First-principles data

Q: What does HSEsol give for $\mathrm{Sb_{Se}}^{0}$ in cubic Cu$_{3}$SbSe$_{4}$ (P$\bar{4}$3m) (supercell of 32 atoms)?
A: The density of states within about 0.4 eV of the Fermi energy is 0.248 states/eV per atom.

Task: estimate the TM result for the (100) tetragonal Bi$_{3}$La surface (I4/mmm) (film thickness 11.8 Å).
Answer: density of states within about 0.2 eV of the Fermi energy 0.585 states/eV per atom

Task: estimate the hybrid DFT (HSE06) result for $\mathrm{V_{K}}^{0}$ (site 2 of 2) in tetragonal NaK$_{2}$SbO$_{4}$ (I$\bar{4}$) (32-site supercell, all Δμ = 0 relative to the elemental phases) (remark: doubtful: it includes the strain energy of another functional's geometry).
Answer: formation enthalpy 5.12 eV

Q: What does WC give for the (100) orthorhombic MgCa$_{2}$S$_{3}$ surface (Immm) (film thickness 11.6 Å)?
A: The conduction band minimum below the vacuum level is 2.51 eV.

Q: What does HSEsol give for $\mathrm{Mo_{Pd}}$ in L12 Cu$_{3}$Pd (Pm$\bar{3}$m) (1 in every 8 substituted)?
A: The density of states within about 0.4 eV of the Fermi energy is 0.330 states/eV per atom.

Task: estimate the EAM (force field) result for tetragonal CuNi$_{2}$Co (I4/mmm).
Answer: volume 11.2 Å3/atom

Task: estimate the r²SCAN+rVV10 result for $\mathrm{P_{Sb}}$ in tetragonal Na$_{2}$FrSbS$_{4}$ (I$\bar{4}$2m) (1 in every 4 substituted).
Answer: substitutional energy -0.63 eV

Q: What does PBEsol+D3 give for Ca5Ag (C2/m)?
A: The calculated VBM–CBM gap is 0.00 eV.

Task: estimate the HSE12 result for the (11-20) surface of Cs2AgAuTe2 (P-6m2) (4.7 Å film).
Answer: ionization potential 4.32 eV

Task: estimate the DFT (r2SCAN) result for the (10$\bar{1}$0) hexagonal TaTi$_{5}$ surface (P$\bar{6}$2m) (film thickness 4.3 Å) (remark: doubtful: it includes the strain energy of another functional's geometry).
Answer: γ$_{surf}$ 1.90 J/m2

Task: estimate the DFT (PBEsol) result for $\mathrm{Zr_{Fe}}^{0}$ in cubic FeMnZrHf (F$\bar{4}$3m) (supercell of 32 atoms).
Answer: density of states within about 0.4 eV of the Fermi energy 0.868 states/eV per atom, total spin moment per cell 0.000 μ_B and maximum site-projected spin moment 0.000 μ_B

Q: What does DFT (PBEsol) give for the (0001) hexagonal Ga$_{2}$Mg surface (P6$_{3}$/mmc) (film thickness 10.2 Å)?
A: The work function Φ is 4.40 eV.

Task: estimate the hybrid DFT (HSE06) result for $\mathrm{Rh_{Cu}}^{0}$ (next to 6 Cu, 4 Pt and 2 Rh) in tetragonal Cu$_{5}$Pt$_{2}$Rh (I4/mmm) (32-site supercell, all Δμ = 0 relative to the elemental phases) (remark: doubtful: it includes the strain energy of another functional's geometry).
Answer: formation enthalpy 0.09 eV

Task: estimate the HSE12 result for $\mathrm{Si_{Ge}}^{0}$ (site 3 of 5) in monoclinic ordered Sn$_{0.4}$Si$_{0.1}$Ge$_{0.5}$ (Cm) (supercell of 30 atoms).
Answer: density of states within about 0.4 eV of the Fermi energy 0.019 states/eV per atom

Task: estimate the DFT (PBEsol) result for $\mathrm{Sn_{Zn}}$ (next to 4 Mg and 8 Pt) in tetragonal ordered Mg$_{0.25}$Zn$_{0.75}$Pt (I4/mmm) (1 in every 15 substituted) (remark: doubtful).
Answer: density of states within about 0.4 eV of the Fermi energy 0.236 states/eV per atom

Q: What does PET-OMat-S (machine-learned potential) give for Re substituting for Ge in FeGe2 (I4/mcm) (1 in 16)?
A: The substitutional energy is 1.40 eV.